Sr2PdZn3Ga4 (P-4m2), (112) surface, ending in ZnGa over Sr2PdZnGa2 / r²SCAN / half the trace of the surface stress tensor (tensile positive): 0.6 N/m
Sr4PtO6 (R-3c), (11-20) surface, ending in 2 Sr over 2 O, from the bulk band edges / HSE / valence band maximum below the vacuum level: 4.1 eV
Bi3 O6 Sc1 (R3̄, #148), scandium self-interstitial, in the growth that favours it most / r²SCAN with HSE06 band edges (remark: further charges may be stable) / defect formation energy at the valence band maximum (q = +3): -2.70 eV / defect formation energy at the valence band maximum (q = +2): -0.25 eV / defect formation energy at the valence band maximum (q = +1): 1.70 eV
Ni2 Si2 Zr1(101) surface (I4/mmm, #139), terminated by a half-occupied layer of Zr over Ni / r²SCAN / vacuum work function: 3.8 eV
C₄H₂KN₃O (P2₁/c, #14) / r²SCAN+rVV10 / exfoliation energy without layer relaxation: 30.8 meV/Å^2 / interlayer distance in the bulk crystal: 9.48 Å / shortest distance between atoms in adjacent layers: 1.84 Å
zinc phosphorus trisulfide (C2/m, #12), phosphorus-site vacancy, in the growth that favours it most / r²SCAN+rVV10 with HSE06 band edges / defect formation energy at the valence band maximum (q = +3): 1.33 eV / defect formation energy at the valence band maximum (q = +2): 1.19 eV / defect formation energy at the valence band maximum (q = +1): 0.78 eV / defect formation energy at the valence band maximum (q = 0): 2.51 eV / defect formation energy at the valence band maximum (q = -1): 4.44 eV / defect formation energy at the valence band maximum (q = -2): 6.75 eV
N10 Si7 Sr1 (Pc, #7), silicon-site vacancy, site 2a at 0.84 0.4 0.59 / HSE / (3-/4-) CTL above the VBM: 3.11 eV / (3-/4-) CTL below the CBM: 2.21 eV
Ba4HfO6 (R-3c) / r²SCAN / energy above the convex hull: 58 meV/atom / cohesion energy: 5.99 eV atom⁻¹ / ρ_calc: 6.80 g cm⁻³ / formation energy with SOC: -3.123 eV atom⁻¹
Sc1 Sn1 Zn2 (P4/mmm, #123), neutral scandium-site vacancy, Sc-rich / r²SCAN / defect formation energy without geometry optimisation: 2.69 eV / total magnetic moment change ΔM: 0.0 Bohr magnetons
Nb2 O14 S3 (Pna2₁, #33), carbon on the oxygen site, site 4a at 0.21 0.47 0.04, in the growth that favours it most / r²SCAN with HSE06 band edges / defect formation energy at the valence band maximum (q = +2): 0.23 eV / defect formation energy at the valence band maximum (q = +1): 2.18 eV / defect formation energy at the valence band maximum (q = 0): 5.53 eV / defect formation energy at the valence band maximum (q = -1): 9.28 eV / defect formation energy at the valence band maximum (q = -2): 13.81 eV
Co2Mn0.75V0.25Al (Fm-3m), random alloy / r²SCAN / mixing energy: -24.5 meV/atom / mixing enthalpy interaction parameter: -0.522 eV per shared site / net spin magnetic moment per atom: 0.88 μB/atom / ρ_calc: 7.20 g cm⁻³ / departure of the cell volume from Vegard's law (positive if larger): 0.3 %
Ca1 Mo2 O4 (Fd3̄m, #227) / r²SCAN+U / formation energy: -2.4 eV atom⁻¹